DFT results

compound	case	functional	remark	result
O interstitial in amorphous In-Ga-Zn-O (In:Ga:Zn = 3:1:2)	E_F = E_CBM, μ_O = ½E(O2), peroxide site, bond lengths at q = 0: O(1)–Ga 1.89 Å, O(1)–In 2.25 Å, O(2)–In 2.29 and 2.31 Å	r2SCAN meta-GGA	a learned potential made the glass; not checked against measurements, and a related check on crystals missed; one site in one model	E_form, charge state 0 0.59 eV; E_form, charge state -2 -0.56 eV
SiI adsorbed on Si-terminated TiSi2(111) (Strukturbericht C54)	-	RPBE//rev-vdW-DF2	the same calculation in rev-vdW-DF2 missed its lab check	formation energy (gas-phase references: SiH4, HI, H2) -0.52 eV
interstitial F in amorphous InGaZnO4 of low density (5.24 g/cm³)	at a site where it rests at charge -1 as a fluoride ion, with F bonded to Zn at 1.94 Å, Ga at 2.02 Å, Fermi level at the conduction band minimum, against ½F2	r2SCAN meta-GGA	a learned potential made the glass; not checked against measurements; one site in one model; includes a lasting rearrangement of the glass	E_form, charge state -1 -3.22 eV
Mo(cyclo[C(CHCH3)CHCHCHCHCH])(PhEt) adsorbed on Mo(111)	PhEt: ethylbenzene	optB88-vdW//rev-vdW-DF2	the same calculation in rev-vdW-DF2 missed its lab check	formation energy relative to Mo(s), CH4(g) and H2(g) 11.09 eV
IrO(hexafluoroacetylacetonate) adsorbed on Ir(211)	hfac: hexafluoroacetylacetonate	RPBE//rev-vdW-DF2	the same calculation in rev-vdW-DF2 missed its lab check	energy of formation from Ir(s), H2O(g), CH4(g), HF(g) and H2(g) 12.01 eV
CH3CHCH adsorbed on HfN(100) exposing both Hf and N atoms	-	optB88-vdW//rev-vdW-DF2	the same calculation in rev-vdW-DF2 missed its lab check; the program warned about an electronic state	formation energy ΔE_f with respect to gaseous CH4 and H2 2.25 eV
F on O's site in amorphous In-Ga-Zn oxide (In:Ga:Zn = 1:1:2)	at an O site originally bonded to In at 2.04 Å, Zn at 2.07 Å, Zn at 2.10 Å, In at 2.17 Å, Fermi level at the conduction band minimum, against ½F2 and ½O2	HSE06 hybrid DFT	a learned potential made the glass; not checked against measurements; one site in one model	E_form, charge state +1 -0.84 eV; E_form, charge state -1 -0.56 eV
chlorine substituting for oxygen in amorphous indium gallium oxide with In:Ga = 1:5	E_F = E_C, relative to ½Cl2 and ½O2, O site with Ga neighbors at 1.89, 1.93, 2.06 and 2.28 Å in the pristine host	HSE06 (relaxed in HSE06)	a learned potential made the glass; not checked against measurements; one site in one model; includes a lasting rearrangement of the glass	E_form, charge state -1 3.27 eV
Al(CH3CH(CH2)CH3)(acac) adsorbed on Al-terminated θ-CuAl2(001)	acac: acetylacetonate	RPBE//rev-vdW-DF2	the same calculation in rev-vdW-DF2 missed its lab check	formation energy relative to Al(s), CH4(g), H2O(g) and H2(g) 7.37 eV
Ru(0001) with adsorbed SiF	-	optB88-vdW//rev-vdW-DF2	the same calculation in rev-vdW-DF2 missed its lab check	formation energy (gas-phase references: HF, SiH4, H2) -2.83 eV
cyclo[CH(SiH)CHCHCHCH] adsorbed on Co/Si-terminated CoSi(100)	-	RPBE//rev-vdW-DF2	the same calculation in rev-vdW-DF2 missed its lab check	formation energy (gas-phase references: SiH4, CH4, H2) 6.06 eV
oxygen interstitial close to the amorphous Al2O3/amorphous InGa3Zn2O8 interface	0.9 Å into the amorphous InGa3Zn2O8 from interface 2, bonded to 1 Al + 1 Ga + 1 O at charge +2, bonded to 1 Ga + 1 In + 1 Zn at charge -2, Fermi level at the VBM of amorphous InGa3Zn2O8, against O2 molecules	r2SCAN meta-GGA	one site in one model; not checked against measurements	E_form(q = +1) 0.94 eV; E_form(q = 0) 0.88 eV
BCl adsorbed on Ni(111)	-	RPBE//rev-vdW-DF2	the same calculation in rev-vdW-DF2 missed its lab check	formation energy (gas-phase references: BH3, HCl, H2) -1.91 eV
Mo(N(CH3)2)3(NH3) adsorbed on Mo/N-terminated β-Mo2N(001)	-	r2SCAN+rVV10//rev-vdW-DF2	the same calculation in rev-vdW-DF2 missed its lab check	formation energy relative to Mo(s), CH4(g), NH3(g) and H2(g) 2.96 eV
O interstitial in amorphous In-Zn-O (In:Zn = 1:3)	at a site where it rests at charge 0 as a peroxide ion, with O bonded to Zn at 1.98 Å, In at 2.18 Å, and O bonded to Zn at 1.94 Å, Zn at 2.08 Å, In at 2.27 Å, Fermi level at the conduction band minimum, against ½O2	HSE06 hybrid DFT	a learned potential made the glass; not checked against measurements, and a related check on crystals missed; one site in one model	E_form, charge state -2 -0.46 eV
Ni(acac) adsorbed on Si-terminated NiSi2(111)	acac: acetylacetonate	optB88-vdW//rev-vdW-DF2	the same calculation in rev-vdW-DF2 missed its lab check	formation energy relative to Ni(s), CH4(g), H2O(g) and H2(g) 3.39 eV
P2 adsorbed on Si-terminated IrSi(011) (axes b < a < c)	-	optB88-vdW//rev-vdW-DF2	the same calculation in rev-vdW-DF2 missed its lab check	formation energy ΔE_f with respect to gaseous PH3 and H2 -1.98 eV
CHNH adsorbed at the Ni-terminated (100) face of δ-Ni2Si, with axes b < a < c	-	RPBE//rev-vdW-DF2	the same calculation in rev-vdW-DF2 missed its lab check	formation energy (gas-phase references: CH4, NH3, H2) 1.87 eV
N(CH3)2 adsorbed on IrAl(110) exposing both Al and Ir atoms	-	r2SCAN+rVV10//rev-vdW-DF2	the same calculation in rev-vdW-DF2 missed its lab check	formation energy (gas-phase references: CH4, NH3, H2) 1.51 eV
Cl interstitial in amorphous In-Zn-O (In:Zn = 1:1)	three-coordinate chloride site when q = -1, r(In–Cl) = 2.41 Å, r(Zn–Cl) = 2.61 and 2.80 Å, E_C − E_F = 0, ½Cl2 reference state	r2SCAN meta-GGA	a learned potential made the glass; not checked against measurements; one site in one model	E_form, charge state -1 -1.03 eV
AlH3Cl on Al-terminated Al3Ti(110)	-	r2SCAN+rVV10//rev-vdW-DF2	the same calculation in rev-vdW-DF2 missed its lab check; some starts fell apart, so it may be short-lived	formation energy relative to Al(s), HCl(g) and H2(g) -2.32 eV
cyclo[CH(SiCl)CHCHCHCH] adsorbate on the Si-terminated (112) facet of tetragonal MoSi2	-	r2SCAN+rVV10//rev-vdW-DF2	the same calculation in rev-vdW-DF2 missed its lab check; the surface itself rearranges	energy of formation from HCl(g), SiH4(g), CH4(g) and H2(g) 4.17 eV
O-site N dopant in a-Ga2O3	in place of an O atom that had three Ga neighbors at 1.84, 1.84 and 1.91 Å, Fermi level at the bottom of the conduction band, with 1/2 N2 and 1/2 O2 as references	HSE06 hybrid DFT	a learned potential made the glass; not checked against measurements, and a related check on crystals missed; one site in one model; may include the glass's own relaxation	E_form, charge state +1 6.66 eV; E_form, charge state -1 2.68 eV
F interstitial in amorphous In-Ga-Zn-O (In:Ga:Zn = 4:2:3)	fluoride site at q = -1, bond lengths F–Ga 2.14 Å and F–In 2.16 Å, E_F at the CBM, referenced to ½F2	HSE06 (relaxed in HSE06)	a learned potential made the glass; not checked against measurements; one site in one model	E_form, charge state -1 -3.50 eV
O interstitial in amorphous In-Ga-O (In:Ga = 2:1)	at a site where it rests at charge 0 as a peroxide ion, with O bonded to In at 2.18 Å, In at 2.23 Å, In at 2.26 Å, and O bonded to In at 2.17 Å, In at 2.43 Å, In at 2.56 Å, Fermi level at the conduction band minimum, against ½O2	HSE06 hybrid DFT	a learned potential made the glass; not checked against measurements, and a related check on crystals missed; a single hole may be bound too weakly; one site in one model	E_form, charge state -1 0.85 eV
an O vacancy in amorphous In-Zn oxide (In:Zn = 1:5)	mean over sites, Fermi level at the conduction band minimum, against ½O2	HISS	a learned potential made the glass; not checked against measurements	E_form, charge state +2 3.71 eV
CNH adsorbed on NiAl(110) exposing both Al and Ni atoms	-	RPBE//rev-vdW-DF2	the same calculation in rev-vdW-DF2 missed its lab check	formation energy (gas-phase references: CH4, NH3, H2) 2.88 eV
SiBr3 adsorbed on Si-terminated ZrSi2(021) (axes c < a < b)	-	RPBE//rev-vdW-DF2	the same calculation in rev-vdW-DF2 missed its lab check	formation energy (gas-phase references: HBr, SiH4, H2) -2.33 eV
O vacancy near the amorphous SiO2/amorphous InGaZnO4 interface	site with 1 In, 1 Si and 1 Zn neighbors in amorphous InGaZnO4, 0.7 Å away from interface 2, electron chemical potential at the a-InGaZnO4 VBM, with respect to O2 molecules	HSE06 hybrid DFT	one site in one model; not checked against measurements	E_form(q = +1) 1.92 eV; E_form(q = 0) 4.88 eV
SiHOC(CH3)(CHC(CH3)(O)) adsorbed on Si-terminated MnP-type RhSi(011) (axes b < a < c)	-	RPBE//rev-vdW-DF2	the same calculation in rev-vdW-DF2 missed its lab check	energy of formation from CH4(g), H2O(g), SiH4(g) and H2(g) 4.65 eV
Rh(CH3NC(CH3)NCH2)(CO)2 adsorbed on Al/Rh-terminated RhAl(110)	-	RPBE//rev-vdW-DF2	the same calculation in rev-vdW-DF2 missed its lab check; some starts fell apart, so it may be short-lived	energy of formation from Rh(s), CH4(g), NH3(g), H2O(g) and H2(g) 9.17 eV
interstitial H in amorphous In-Ga-Zn oxide (In:Ga:Zn = 1:3:2)	mean over 5 sites with 1 Ga + 1 Zn around the hydroxyl's O, Fermi level at the conduction band minimum, against ½H2	HSE06 hybrid DFT	a learned potential made the glass; not checked against measurements	E_form, charge state +1 -0.35 eV